rhombohedral Li$_2$TaSbO$_6$ [R3] / MACE-MPA-0 (machine-learned potential) / K$_0$ 123 GPa
orthorhombic GaAlAsSb [Pmm2] / MACE-MPA-0 (machine-learned potential) (remark: without LO-TO splitting) / highest-frequency Γ mode without LO–TO splitting 307 cm⁻¹
Sb$_4$S$_3$Se$_3$, sheet, +2% biaxial strain in its plane / GGA-PBE / strain energy per atom 2.840 meV atom⁻¹ / average in-plane stress (tensile positive) 0.707 N/m
2H-tungsten(IV) selenide / DFT-LDA / calculated electronic band gap 0.83 eV; vs expt.: band gap 1.2 eV (n-type)
monoclinic Si$_5$GeN$_8$ [Pm] / r²SCAN / d$_{min}$(Ge–first shell) 1.798 angstrom / distance from germanium to the furthest atom in its first coordination sphere 1.830 angstrom
monoclinic Ti$_6$CN$_5$ [C2/m], +1.5% biaxial strain in the (100) plane / r²SCAN / V/N 9.8 Å3/atom
Cu2Ga2SSe3 [P3m1] / PBE+D3(BJ) (remark: doubtful) / density of states N(E) averaged over approximately E$_F$ ± 0.2 eV 0.251 states/eV per atom
rhombohedral InGaNAs [R3m] / GGA-PBEsol / V/N 18.7 Å3/atom
orthorhombic W$_2$MoSi$_6$ [C222], +0.8% biaxial strain in the (001) plane / GGA-PBE / length of lattice vector a 4.649 angstrom / cell parameter along the b axis 8.062 angstrom / c-axis lattice parameter 6.599 angstrom / theoretical density 8.488 g cm⁻³ / average nearest-neighbor distance 2.568 angstrom / d$_{min}$(W–first shell) 2.585 angstrom
monoclinic ScInN$_2$ [C2/m], -2.25% biaxial strain in the (001) plane / PET-MAD-S 1.6 (machine-learned potential) (remark: without LO-TO splitting) / highest-frequency Γ mode without LO–TO splitting 636 cm⁻¹
tetragonal KNiPS$_4$ [P4$_2$/mnm], +2% biaxial strain in the (001) plane / HSEsol / calculated electronic band gap 2.84 eV
hexagonal BSb (boron antimonide) [P6$_3$/mmc], at 3 GPa / rev-vdW-DF2 / second-order elastic constant C$_{44}$ 10.09 GPa / isotropic Poisson ratio (VRH) 0.268
half-Heusler TiCoSb [F-43m], +1.2% uniaxial strain along [110] / r²SCAN / V/N 16.8 Å3/atom
tetragonal TiO$_2$ (titanium(IV) oxide) [P4$_2$/nmc], on the lattice of HfO2 / r²SCAN / calculated electronic band gap 2.13 eV; vs expt.: unstrained TiO2 (phase not stated): band gap 3.03 eV (300 K)
cubic HgAg$_6$Cl$_8$ [Fm$\bar{3}$m] / revTPSS (remark: doubtful: it includes the strain energy of another functional's geometry) / ΔH$_f$ -0.37 eV per atom
Ba3ZnP2S [P4/mmm] / GGA-PBE / ΔH$_f$ -1.22 eV per atom
LiAu2Sb2 [I4/mmm], at 0.5 GPa / GGA-PBEsol / density of states N(E) averaged over approximately E$_F$ ± 0.2 eV 0.290 states/eV per atom
rhombohedral InFe$_3$O$_6$ [R3] / r²SCAN / maximum local spin moment 4.010 Bohr magnetons
Zr2HfSiO8 [Cmmm] / AM05 (remark: doubtful: it includes the strain energy of another functional's geometry) / ΔH$_f$ -3.17 eV per atom
ZnTa2O6 [P42/mnm] / GGA-PBEsol (remark: without LO-TO splitting) / highest-frequency Γ mode without LO–TO splitting 881 cm⁻¹
rhombohedral Sr$_2$Hg$_4$CdAl [R$\bar{3}$m] / GGA-PBE / K$_0$ 34 GPa
H$_4$MgCdO$_4$, sheet, +4% biaxial strain in its plane / GGA-PBEsol / strain energy per atom 13.12 meV atom⁻¹ / average in-plane stress (tensile positive) 2.779 N/m
SrLaFeO4 [Cmcm] / PW91 / density of states N(E) averaged over approximately E$_F$ ± 0.4 eV 0.304 states/eV per atom / degree of spin polarisation around E$_F$ -50.94 %
tetragonal BaCrSb$_2$ [I4/mmm], at 6 GPa / CHGNet 0.3.0 (machine-learned potential) / V/N 26.5 Å3/atom
trigonal Zr$_{10}$Al$_6$O [P$\bar{3}$1m], -1.2% biaxial strain in the (11-20) plane / PET-MAD-S 1.6 (machine-learned potential) / strain energy per atom 3.156 meV atom⁻¹ / average in-plane normal stress (+ tensile, − compressive) -2.090 GPa
orthorhombic WMo [Cmmm], +1.5% uniaxial strain along [001], other dimensions held / EAM (force field) / minimum optical phonon frequency ω$_{min}$ at the Γ point (imaginary modes negative) 143.1 cm⁻¹
orthorhombic CsCuCl$_2$ [Cmcm] / revPBE / calculated electronic band gap 1.98 eV
smithsonite (zinc(II) carbonate) [R$\bar{3}$c], -3.6% uniaxial strain along [0001], other dimensions held / PET-MAD-S 1.6 (machine-learned potential) / strain energy per atom 6.161 meV atom⁻¹ / uniaxial stress (+ tensile, − compressive) -6.061 GPa
rhombohedral Mo$_2$N (dimolybdenum nitride) [R$\bar{3}$m] / r²SCAN / ΔH$_f$ -0.33 eV per atom; vs expt.: Mo2N (phase not stated): formation enthalpy -19.5 kcal/mol, or -0.282 eV/atom (298.15 K, combustion calorimetry)
cubic Sr$_2$InVO$_6$ [Fm$\bar{3}$m], +0.75% shear strain between [110] and [001] / GGA-PBEsol / orientationally averaged effective hole mass (harmonic average) 1.171 m0 / strain energy per atom 0.149 meV atom⁻¹ / shear component of the stress tensor 0.484 GPa
tetragonal Zr$_4$TiC$_2$N$_3$ [I4/mmm] / LDA (VWN) / density of states N(E) averaged over approximately E$_F$ ± 0.2 eV 0.317 states/eV per atom
orthorhombic HfTi$_3$O$_8$ [Immm] / SevenNet-l3i5 (machine-learned potential) / ΔH$_f$ -3.13 eV per atom